Calculated properties

Task: estimate the r²SCAN+rVV10 result for FeMn<sub>2</sub>Pd<sub>2</sub>Ni<sub>3</sub> (P2/m, #10) (remark: not the ground state).
Answer: net magnetic moment μ 1.7 μB per atom

Task: estimate the r²SCAN result for Hf<sub>2</sub>WTiO<sub>8</sub>(010) surface (Immm, #71) (10.0 Å thick layer) (remark: doubtful).
Answer: net magnetic moment μ 0.2 μB per atom

Q: What does r²SCAN give for a sheet of MnPdTe2 (R3m) (3 layers)?
A: The net magnetic moment μ is 0.9 μB per atom.

Task: estimate the HSE03 result for a (100)-oriented film of Mn2YGeSi (~8 Å thick, outermost Mn replaced by Fe).
Answer: net magnetic moment μ 1.1 μB per atom

Task: estimate the PBEsol result for Fe<sub>2</sub>Al(0001) surface (P-3m1, #164) (5.1 Å thick layer).
Answer: net magnetic moment μ 1.5 μB per atom

Q: What does r²SCAN+rVV10 give for the (10-10) surface of Mn3Cu4Ge2 (P-62m) (12.0 Å film)?
A: The net magnetic moment μ is 1.3 μB per atom.

Q: What does LDA give for TiNbO<sub>4</sub> (Pmma, #51)?
A: The net magnetic moment μ is 0.0 μB per atom.

Task: estimate the r²SCAN result for Mn<sub>4</sub>Fe<sub>2</sub>Pd<sub>2</sub>CoNi<sub>3</sub> (I4mm, #107).
Answer: net magnetic moment μ 2.2 μB per atom